First-principles data

| compound | symmetry | system | functional | calculated electronic band gap [eV] |
|---|---|---|---|---|
| Ni2InSb | Pmn21 | -1% uniaxial strain along [100] | DFT-PBE | 0.00 |
| orthorhombic NiCdO₄ | Amm2, no. 38 | - | DFT (LDA) | 0.00 |